Computed values

Calculations on the (011) facet of LaCN2F (space group Cmcm) with r²SCAN+rVV10 yield a surface energy γ of 1.00 J/m^2.
Calculations on Ti2V2SiC3 (space group P63/mmc) with DFT (r2SCAN) yield a maximum local magnetic moment of 0.24 μ_B, a magnetisation μ0M of 0.00 T, an abs((N_↑ − N_↓)/(N_↑ + N_↓)) at EF of 0.00 % and a magnetic energy difference ΔE = E_other − EFM (lowest-energy other order) of -4 meV per magnetic atom.
With r²SCAN+rVV10, we obtain for Ga2BiP (space group I-42d) a bulk modulus B0 of 63 GPa.
With DFT (r2SCAN), we obtain for Al2Ag10Ca (space group C2/m) a calculated density of 8.18 g/cm3, a signed distance to the hull of all other phases (positive above) of -2 meV atom⁻¹, an E_coh per atom of 3.05 eV atom⁻¹ and a N(EF) of 0.32 per eV per atom.